Crystal	Symmetry	Case	Functional	Remark	Result
NiRuSi4	P4/mmm	-	GGA-PBEsol	-	volume 13.9 Å³ per atom
ScAl3C3	P6_3/mmc	neutral Al monovacancy (3-fold site), 42-atom simulation cell	r2SCAN meta-GGA	doubtful: the moment doesn't fit the electron count, so bands are partly filled on this k-mesh	net spin moment of the cell 2.244 μB; largest spin moment on one atom 0.340 μB
InAl2N3	Cmc2_1	-	PBE0@PBE	-	calculated smallest direct gap 4.125 eV
ReTe2	Pa-3	-	PET-MAD-S 1.6 (machine-learned potential)	-	volume 23.0 Å³ per atom